{"formula": "monoclinic AlNbO4", "sg": "C2/m", "xc": "GGA-PBEsol", "ΔE_f [eV atom⁻¹]": -2.90}
{"formula": "La6MnZnN2", "sg": "I4/mmm", "case": "(110) in-plane biaxial strain of -1.2%", "xc": "HSE", "computed energy band gap [eV]": 0.00}
{"formula": "ScSbSe", "sg": "I4/mmm", "xc": "r²SCAN", "remark": "doubtful: the k-mesh, or the interpolation on it, may be too coarse", "density of states within about 0.2 eV of the Fermi energy [states/eV per atom]": 0.055}
{"formula": "ScVO3", "sg": "R3c", "xc": "r2SCAN+D3(BJ)-ATM", "cell volume per atom [Å³ per atom]": 10.7}
{"formula": "Ti5MoN6", "sg": "P-62m", "xc": "GGA-PBEsol", "elastic stiffness constant C13 [GPa]": 104.5, "elastic stiffness constant C33 [GPa]": 783.0, "elastic stiffness constant C44 [GPa]": 151.6, "largest on-site spin moment [μB]": 0.349, "ν_H": 0.238, "polycrystalline longitudinal sound velocity [km/s]": 9.426}
{"formula": "Mg7Se6Te", "sg": "R3m", "xc": "MACE-MPA-0 (machine-learned potential)", "remark": "without LO-TO splitting", "highest phonon wavenumber at q = 0 (without LO–TO splitting) [cm^-1]": 308}
{"formula": "GaAlAs2", "sg": "P3m1", "case": "+1.5% biaxial strain in the (0001) plane", "xc": "PBEsol+D3(BJ)", "cell volume per atom [Å³ per atom]": 22.9}
{"formula": "HfThI8", "sg": "I-4m2", "xc": "r²SCAN", "computed E_g (direct) [eV]": 1.931}
{"formula": "TiPdCuGa", "sg": "F-43m", "xc": "HSE", "elastic stiffness constant C44 [GPa]": 92.74, "ν_H": 0.388}
{"formula": "ordered Ta0.5Nb0.5SbO5", "sg": "Amm2", "xc": "r²SCAN", "frequency of the lowest Γ-point optical mode (negative values denote imaginary frequencies) [cm^-1]": 65.92, "mean electronic dielectric constant ε_∞": 3.463, "direction-averaged n(0)": 1.861}
{"formula": "MgZn7O8", "sg": "P3m1", "xc": "DFT-LDA", "cell volume per atom [Å³ per atom]": 11.4}
{"formula": "Ta2AgBr12", "sg": "P-1", "xc": "DFT-LDA", "density of states within about 0.4 eV of the Fermi energy [states/eV per atom]": 0.332}
{"formula": "YInSc2Ga2N6", "sg": "Cm", "xc": "HSE", "average electron effective mass [m_e]": 0.52}
{"formula": "Zr3In", "sg": "Pm-3n", "xc": "GGA-PBEsol", "ν_H": 0.288, "polycrystalline longitudinal sound velocity [km/s]": 4.854, "v_t (polycrystal) [km/s]": 2.650, "elastic Debye temperature θ_D [K]": 315.7}
{"formula": "RuN2", "sg": "Pnnm", "case": "external pressure of 3 GPa", "xc": "GGA-PBEsol", "frequency of the lowest Γ-point optical mode (negative values denote imaginary frequencies) [cm^-1]": 198.5}
{"formula": "TiAgAl2", "sg": "P4/mmm", "xc": "RPA@r2SCAN", "ΔE_f [eV atom⁻¹]": -0.24}
{"formula": "ordered Si0.5Ge0.5", "sg": "P-6m2", "xc": "HSE", "computed E_g (direct) [eV]": 0.969}
{"formula": "YBiCu2O4", "sg": "P-3m1", "case": "SL with (m, n) = (1, 1)", "xc": "SevenNet-l3i5+D3(BJ) (machine-learned potential)", "Hill shear modulus [GPa]": 22.81, "VRH Young's modulus [GPa]": 63.91, "highest Γ-point phonon frequency of the simulation cell [cm^-1]": 696.4, "ν_H": 0.401}
{"formula": "TiPtAg", "sg": "P4/nmm", "xc": "WC", "density of states within about 0.2 eV of the Fermi energy [states/eV per atom]": 0.456}
{"formula": "MoPd", "sg": "Pmma", "xc": "HISS", "computed energy band gap [eV]": 0.00}
{"formula": "MgB2C2", "sg": "Pnnm", "xc": "AFQMC", "cohesive energy [eV atom⁻¹]": 5.917}
{"formula": "LaSi2NbO8", "sg": "I-4m2", "xc": "TM", "cell volume per atom [Å³ per atom]": 11.9}
{"formula": "Cs2SeSO5", "sg": "P1", "xc": "r²SCAN", "ΔE_f [eV atom⁻¹]": -1.50}
{"formula": "ordered Cd0.2Zn0.8S0.8Se0.2", "sg": "Imm2", "xc": "r²SCAN", "average electron effective mass [m_e]": 0.17}
{"formula": "MgLuZn", "sg": "P-62m", "xc": "HSE", "frequency of the lowest Γ-point optical mode (negative values denote imaginary frequencies) [cm^-1]": 69.98}
{"formula": "InAlPAs", "sg": "P3m1", "xc": "N12", "cell volume per atom [Å³ per atom]": 23.6}
{"formula": "MgTlCl3", "sg": "Pm-3m", "xc": "HSE", "a-axis lattice constant [angstrom]": 4.995, "volumetric mass density [g cm⁻³]": 4.463, "average nearest-neighbor distance [angstrom]": 2.705}
{"formula": "WS2O", "sg": "P6/mmm", "xc": "SOGGA", "cell volume per atom [Å³ per atom]": 22.5}
{"formula": "Cs2NaAlBr5F", "sg": "I4mm", "xc": "GGA-PBEsol", "bulk modulus K [GPa]": 20}
{"formula": "Sr2Ca3Bi2O2", "sg": "P-4m2", "xc": "HSE", "cell volume per atom [Å³ per atom]": 26.2}
{"formula": "ordered Al0.5Ga1.5NAs", "sg": "P3m1", "xc": "r²SCAN", "cell volume per atom [Å³ per atom]": 16.7}
{"formula": "LaTiZnGe2", "sg": "I-4m2", "xc": "GGA-PBEsol", "elastic stiffness constant C13 [GPa]": 61.59, "elastic stiffness constant C33 [GPa]": 137.4, "elastic stiffness constant C44 [GPa]": 52.11, "largest on-site spin moment [μB]": 0.137, "free-carrier plasma energy averaged over all directions [eV]": 2.501, "basal-plane Drude plasma energy ħω_p [eV]": 2.434}